Computed values

Q: What does DFT-HSE06 give for an O vacancy near the interface of orthorhombic HfO2(100) on amorphous SiO2 (0.3 Å into the orthorhombic HfO2 from interface 2, at a site bonded to 2 Hf + 1 Si, Fermi level at the VBM of orthorhombic HfO2, against O2 molecules) (remark: one site in one model; not checked against measurements)?
A: The formation energy, charge state 0 is 5.58 eV, the formation energy, charge state -1 is 10.78 eV and the formation energy, charge state -2 is 16.32 eV.

Q: What does rev-vdW-DF2 give for HCO on Ru(0001) with 5.9 preadsorbed C₂H₅ per nm² (simulation cell of 1.02 nm² in the surface plane) (remark: this method missed its lab check on clean surfaces; the layer rearranges into a higher form than its reference, and a lower one may exist; an adsorbed state may be short-lived)?
A: The formation energy (gas-phase references: CH₄, H₂O, H₂) is 1.72 eV and the change in adsorbate binding energy from the clean surface (positive = weakened, negative = strengthened) is 0.58 eV.

Q: What does optB88-vdW//rev-vdW-DF2 give for CH₂CH₂I adsorbed on the MeCp-precovered Ir(111) surface (1.9 MeCp/nm²) (simulation cell of 1.61 nm² in the surface plane) (remark: the same calculation in rev-vdW-DF2 missed its lab check on clean surfaces)?
A: The formation energy (gas-phase references: CH₄, HI, H₂) is 0.61 eV.

Q: What does rev-vdW-DF2 give for Ni/Si-terminated NiSi(111) precovered with 1.9 (EtCp) per nm², with SiH₃SiHSiH₃ adsorbed (simulation cell of 1.54 nm² in the surface plane) (remark: this method missed its lab check on clean surfaces)?
A: The formation energy ΔEf with respect to gaseous SiH₄ and H₂ is -1.19 eV.

Q: What does r2SCAN+rVV10//rev-vdW-DF2 give for atomic carbon on the Ni-terminated (100) surface of δ-Ni₂Si (lattice axes b < a < c), precovered with 5.7 CO per nm² (simulation cell of 1.05 nm² in the surface plane) (remark: the same calculation in rev-vdW-DF2 missed its lab check on clean surfaces)?
A: The formation energy ΔEf with respect to gaseous CH₄ and H₂ is 3.07 eV and the change in adsorbate binding energy from the clean surface (positive = weakened, negative = strengthened) is 0.52 eV.

Task: estimate the optB88-vdW//rev-vdW-DF2 result for SiH₂CH₃ on the Co-precovered (20.5 atoms nm⁻²), Co/Si-terminated CoSi(100) surface (simulation cell of 1.17 nm² in the surface plane) (remark: the same calculation in rev-vdW-DF2 missed its lab check on clean surfaces; an adsorbed state may be short-lived).
Answer: formation energy (gas-phase references: CH₄, SiH₄, H₂) -1.82 eV and change in adsorbate binding energy from the clean surface (positive = weakened, negative = strengthened) -0.96 eV

Task: estimate the r2SCAN+rVV10//rev-vdW-DF2 result for Cu(acac) adsorbed on Al/Cu-terminated η2-CuAl(001) (axes b < c < a) (acac: acetylacetonate) (remark: the same calculation in rev-vdW-DF2 missed its lab check).
Answer: ΔE_form (ref. Cu(s), CH₄(g), H₂O(g), H₂(g)) 4.07 eV

Q: What does r2SCAN+rVV10//rev-vdW-DF2 give for SiFN(CH₃)₂ on the Co/Si-terminated (110) surface of CoSi₂ (remark: the same calculation in rev-vdW-DF2 missed its lab check; the surface itself rearranges)?
A: The formation energy w.r.t. CH₄(g), NH₃(g), SiH₄(g), HF(g) and H₂(g) is -0.68 eV.

Task: estimate the DFT-r2SCAN result for V_O defect in amorphous In-Al-Zn oxide, In/Al/Zn = 3/1/2 (averaged over sites, Fermi level at EC, chemical potential from ½O₂) (remark: a learned potential made the glass; not checked against measurements).
Answer: formation energy of the defect in the +2 charge state 2.86 eV

Task: estimate the r2SCAN+rVV10//rev-vdW-DF2 result for Al(CH3)2 adsorbed on Al-terminated Al3Ta(110) precovered with 17.2 F per nm² (1.4 nm² cell) (remark: the same calculation in rev-vdW-DF2 missed its lab check on clean surfaces; the surface itself rearranges; the layer rearranges into a lower form than its reference; may include a further rebuilding of the surface; the layer is metastable).
Answer: formation energy (reference species: Al(s), CH₄(g), H₂(g)) 0.04 eV

Q: What does r2SCAN+rVV10//rev-vdW-DF2 give for an adsorbed H atom on the mixed Al–Co termination of CoAl(110) in the presence of preadsorbed O (4.4 atoms nm⁻²) (simulation cell of 0.91 nm² in the surface plane) (remark: the same calculation in rev-vdW-DF2 missed its lab check on clean surfaces; the energy of spin polarization is rev-vdW-DF2's; the layer rearranges into a lower form than its reference; the slab's lower magnetic state isn't used)?
A: The formation energy referenced to gas-phase H₂ is -0.91 eV and the change in adsorbate binding energy from the clean surface (positive = weakened, negative = strengthened) is -0.05 eV.

Task: estimate the r2SCAN+rVV10//rev-vdW-DF2 result for SiBrI adsorbed on tetragonal MoSi₂(110) with mixed Mo/Si termination (remark: the same calculation in rev-vdW-DF2 missed its lab check; some starts fell apart, so it may be short-lived).
Answer: formation energy with HBr(g), SiH₄(g), HI(g) and H₂(g) as reference species -3.29 eV